{"formula": "GaAs", "case": "O-vacancy pair (O_As–V_Ga), charge 0, spin 1, about Cs symmetry, nucleus: As with 3 Ga at 2.44 to 2.46 Å, with the most spin, mean of 2 alike", "xc": "PBEsol on HSE06 geometries", "eQV_zz/h at the ⁷⁵As nucleus [MHz]": 26.1, "net unpaired spin inside the atomic Voronoi polyhedron [electrons]": 0.280}